Within r2SCAN, a (1 1 0) slab of tetragonal HfTiIr (I4mm) is found to have a work function Φ of 4.06 eV.
Within r2SCAN, half-Heusler ScRhTe is found to have a B0 of 121 GPa.
monoclinic Pb₂WO₅ (C2/m) was studied in r2SCAN, where its formation energy equals -1.87 eV/atom.
When Mg3P2 (Ia-3) is measured, the formation enthalpy is -464 kJ/mol (298 K). Mg3P2 (Ia-3) was studied in r2SCAN+rVV10, where its formation energy equals -0.81 eV/atom.
tetragonal ZrCuSn₂ (P4/nmm) (wavelength: 633, thickness: 10) was studied in r2SCAN, for the best-conducting or the mean polarisation (remark: above a zero of ε1 at 1.02 eV that is too damped to count), where its lowest plasmon excitation energy (polarization-averaged or polarized along the best-conducting direction) equals 15.19 eV.
Within r2SCAN+rVV10, CaY3Se4 (Cmmm) is found to have a rigidity modulus of 43 GPa and an elastic modulus of 110 GPa.
Within r2SCAN+rVV10, tetragonal YBi₂O₄Br (P4/mmm) is found to have a B0 of 79 GPa.
Within r2SCAN with the gap of HSE06, with independent particles, matsubaraite (Sr₄Ti₅Si₄O₂₂) (C2/m) is found to have a thin-film extinction coefficient (k) at λ = 633 nm of 0.00 and a film RI at 633 nm of 1.98.
monoclinic NaCd₂InS₄ (Cm) was studied in HSE06, where its calculated smallest direct band-gap energy Eg,dir equals 2.23 eV, its D_calc equals 3.91 g/cm³ and its E_compound − E_competing phases equals 42 meV atom⁻¹.
Within r2SCAN+U, hexagonal Mg₂Ti₃O₈ (P6₃mc) is found to have a r2SCAN+U BTE phonon MFP at 50% thermal conductivity accumulation at 300 K of 14.5 nm, a κl,avg (300 K, isotopically pure, BTE, r²SCAN+U) of 5.04 W/m-K, a 4-phonon to total scattering rate ratio τ_4ph⁻¹/τ_tot⁻¹ for heat-carrying modes (phonon BTE, r2SCAN+U, 300 K) of 10.2 % and an increase in κL for isotopically pure versus natural material at 300 K in r2SCAN+U of 0.77 %.
rhombohedral PbNd₃O₆ (R-3) (temperature: 300) was studied in Boltzmann equation in the hybrid HSE06, where its average κL at 300 K (HSE06, BTE) equals 4.04 W/m-K, its phonon thermal conductivity κph in the direction where it is lowest, from the Boltzmann equation with HSE06 at 300 K equals 3.94 W/m-K, its ratio of maximum to minimum directional lattice thermal conductivity at 300 K from the Boltzmann transport equation with HSE06 equals 1.07, its phonon ⟨Γ/ω⟩ at 300 K (HSE06, BTE) equals 2.59 % and its relative weight of the Wigner coherence term in κ_lat at 300 K (BTE with the HSE06 hybrid functional) equals 10.15 %.
Within r2SCAN+rVV10, harmonic, InAsTe3 (R3m) is found to have a lowest zone-centre optical mode frequency calculated with r2SCAN (negative if imaginary) of 39 cm^-1, a highest optical phonon frequency at the Gamma point calculated with r2SCAN without LO/TO splitting of 188 cm^-1, a lowest r2SCAN phonon frequency at zone-boundary points q = G/2 (negative if imaginary) of -16 cm^-1, a most negative vibrational frequency with the r2SCAN meta-GGA (0 if all frequencies are real) of -16 cm^-1 and a maximum phonon energy ħω_max (r²SCAN) of 189 cm^-1.